DFT results

monoclinic SnSb<sub>4</sub>Se<sub>7</sub> [P2<sub>1</sub>/m] by r2SCAN+rVV10 -> average volume per atom 27.9 Å³ per atom
tetragonal Co<sub>2</sub>IrO<sub>6</sub> [P4<sub>2</sub>/mnm] by r2SCAN+U -> average volume per atom 9.3 Å³ per atom